DFT results

r2SCAN with half a core hole gives an O atom (neighbours Ga at 1.91 Å (which has 4 O), Zn at 1.92 Å (4 O), Zn at 1.97 Å (3 O), Zn at 2.06 Å (3 O); 2.77 Å from the defect) at an O vacancy (charge 0; the missing O was bonded to 4 Zn; nearest metals Zn at 1.6 Å, Zn at 1.7 Å, Zn at 1.7 Å, Zn at 1.9 Å and Zn at 3.7 Å) in amorphous Ga-Zn oxide (Ga:Zn = 1:5) (1 eV broadening, energy scale calibrated to ZnO's measured peak) (remark: such values missed their lab check; a learned potential made the glass) an oxygen K-edge photoabsorption onset (defined by σ reaching 0.25 Mb) of 531.69 eV, an E$_{centroid}$ (O K-edge XAS, 528–548 eV) of 539.25 eV, a position of the 1st of 2 absorption peaks at the O K edge of 537.5 eV and a position of the 2nd of 2 oxygen K-edge absorption peaks of 545.8 eV. r2SCAN with half a core hole predicts that a hydroxyl's O at interstitial H (charge +1) in amorphous In-Ga-Zn oxide (In:Ga:Zn = 1:1:4) (remark: such values missed their lab check; a learned potential made the glass; most sites include a lasting rearrangement of the glass) has a ⟨E$_{onset}$⟩ of the O K edge (mean of 23 sites, σ$_{abs}$ = 0.25 Mb, broadening 1 eV, aligned to exp. ZnO peak) of 533.64 eV, an O K-edge onset (σ = 0.25 Mb, 1 eV broadening, calibrated to expt. ZnO peak, min. of 23 sites) of 532.22 eV, a max E$_{onset}$ of the O K edge (23 sites, σ$_{abs}$ = 0.25 Mb, broadening 1 eV, aligned to exp. ZnO peak) of 534.30 eV, a 1σ spread in the O K-edge onset energy across 23 sites of 0.51 eV, an average O K-edge NEXAFS onset energy (4 sites each bonded to 1 Ga and 2 Zn, 0.25 Mb cross-section criterion, 1 eV broadening, aligned using the experimental ZnO peak) of 534.03 eV and an average O K-edge NEXAFS onset energy (6 sites each bonded to 1 In and 2 Zn, 0.25 Mb cross-section criterion, 1 eV broadening, aligned using the experimental ZnO peak) of 533.46 eV.